{"compound": "MnGa2O4 (110)", "space_group": "C2/m", "system": "14.3 Å thick layer", "method": "r²SCAN+rVV10", "remark": "not the ground state", "surface formation energy [J m⁻²]": 1.33}
{"compound": "hexagonal BaFeO3", "system": "neutral Fe vacancy (VFe) (site 1 of 2), vs. pure elements, 30 atoms/cell", "method": "r²SCAN+rVV10", "formation energy E_f [eV]": 5.04}
{"compound": "AsP5", "space_group": "Cm", "system": "sheet, 3 layers", "method": "HSE06+D3", "average distance from each atom to its closest neighbor [Å]": 2.238, "thickness d from the bottommost to the topmost atom [Å]": 13.73, "mean interlayer d-spacing [Å]": 5.349}
{"compound": "Ba6SeS4", "space_group": "C2/m", "method": "PET-OMAD-S (machine-learned potential)", "polycrystalline shear modulus in the Voigt-Reuss-Hill approximation [GPa]": 19.37, "Young's modulus (Voigt–Reuss–Hill average) [GPa]": 48.52, "highest Gamma-point phonon wavenumber of the calculated cell [1/cm]": 196.6, "formation energy referenced to the C2/m phases of Ba6S5 and Ba6Se5 [meV per atom]": 3.013, "Poisson's ratio (Voigt–Reuss–Hill average)": 0.252, "v_L (polycrystal) [km/s]": 3.629}
{"compound": "Mn2Fe2Co2GaAl", "space_group": "P-4m2", "system": "neutral Mn vacancy (VMn) (site 2 of 2), calculated in a cell of 32 atoms", "method": "PBEsol+DMFT", "largest screened d-shell local moment in the paramagnetic phase [μ_B]": 2.803, "largest unscreened (instantaneous) d-shell local moment [μ_B]": 3.137}
{"compound": "Ba6Al3InO12", "space_group": "Amm2", "method": "MACE-MPA-0 (machine-learned potential)", "highest Gamma-point phonon wavenumber of the calculated cell [1/cm]": 677.4}
{"compound": "CuRhF6", "space_group": "P-31c", "method": "GGA-PBEsol", "polycrystalline shear modulus in the Voigt-Reuss-Hill approximation [GPa]": 31.72, "Young's modulus (Voigt–Reuss–Hill average) [GPa]": 80.63, "C11 [GPa]": 88.22, "C12 [GPa]": 31.68}
{"compound": "SrCaHgAs2", "space_group": "Cmc21", "method": "GGA-PBEsol", "atomic volume [Å3/atom]": 25.7}
{"compound": "Sn3AsTe2", "space_group": "I4/mmm", "system": "(110) surface, 9.1 Å film", "method": "GGA-PBEsol", "work function φ [eV]": 4.53}
{"compound": "Ba4Sr4Ca5 (100)", "space_group": "I4/m", "system": "14.8 Å thick layer", "method": "vdW-DF2", "electronic density of states near the Fermi level (within about 0.2 eV) [states/eV per atom]": 1.488}
{"compound": "LaBiO2Te (100)", "space_group": "I4mm", "system": "8.1 Å thick layer", "method": "r²SCAN", "surface formation energy [J m⁻²]": 0.75}
{"compound": "Fe3Co2Pt4Ni (110)", "space_group": "Pmm2", "system": "6.4 Å thick layer", "method": "GGA-PBEsol", "average distance from each atom to its closest neighbor [Å]": 2.532, "slab thickness between the outermost nuclei [Å]": 4.297, "shortest interatomic distance [Å]": 2.448}
{"compound": "brownmillerite-type Ca2Al2O5", "system": "Cd incorporated on the Al sublattice (CdAl) (4-fold site), on 1 of 8 sublattice sites", "method": "GGA-PBEsol", "energy of substitution [eV]": 7.01}
{"compound": "Tl4ZrS4", "space_group": "C2/m", "system": "Ca incorporated on the Tl sublattice (CaTl) (4-fold site), on 1 of 12 sublattice sites", "method": "optPBE-vdW", "remark": "doubtful", "net spin magnetic moment per cell [μ_B]": 0.377, "largest local spin magnetic moment μ_spin [μ_B]": 0.077}
{"compound": "RbKS", "space_group": "Pnma", "system": "Cs incorporated on the Rb sublattice (CsRb), on 1 of 8 sublattice sites", "method": "r²SCAN", "unit-cell parameter a [Å]": 8.289, "b-axis lattice constant [Å]": 5.024, "c lattice constant [Å]": 9.453, "average distance from the dopant site to its 11 nearest neighbors [Å]": 3.718, "atomic volume change ΔΩ/Ω_0 [%]": 0.949}
{"compound": "Sr2Zn4GaSn3", "space_group": "P-4m2", "system": "Bi incorporated on the Sn sublattice (BiSn) (4-fold site), on 1 of 12 sublattice sites", "method": "r²SCAN+D3(BJ)-ATM", "electronic density of states near the Fermi level (within about 0.4 eV) [states/eV per atom]": 0.231}
{"compound": "HfTiN2", "space_group": "P63/mmc", "system": "(11-20) surface, 4.6 Å film", "method": "mBEEF", "electronic density of states near the Fermi level (within about 0.2 eV) [states/eV per atom]": 0.564}
{"compound": "Hf6GeAs2", "space_group": "P31m", "system": "Nb incorporated on the Hf sublattice (NbHf) (12-fold site), on 1 of 18 sublattice sites", "method": "mBEEF", "remark": "doubtful: it includes the strain energy of another functional's geometry", "energy of substitution [eV]": 0.38}
{"compound": "Ta3NbV2C6", "space_group": "P4mm", "method": "GGA-PBEsol", "electronic density of states near the Fermi level (within about 0.4 eV) [states/eV per atom]": 0.449}
{"compound": "Sc3RhIn3Sn2 (10-10)", "space_group": "P-62m", "system": "19.0 Å thick layer", "method": "r²SCAN+SOC", "remark": "doubtful: it includes the strain energy of another functional's geometry", "surface formation energy [J m⁻²]": 0.78}
{"compound": "Ti2Ta2Ru3Cu (11-20)", "space_group": "R3m", "system": "8.7 Å thick layer", "method": "HSE", "remark": "doubtful: it includes the strain energy of another functional's geometry", "surface formation energy [J m⁻²]": 2.37}
{"compound": "V5S8", "space_group": "C2/m", "method": "GGA-PBEsol", "formation enthalpy [eV atom⁻¹]": -1.05}
{"compound": "BaGe2As2", "space_group": "P42mc", "system": "Se substituting for As, 1 in 16", "method": "PBEsol+D3(BJ)", "remark": "doubtful: it includes the strain energy of another functional's geometry", "energy of substitution [eV]": -0.54}
{"compound": "Au3Ag2Zn2", "space_group": "C2/m", "method": "HSE", "remark": "doubtful: it includes the strain energy of another functional's geometry", "formation enthalpy [eV atom⁻¹]": -0.14}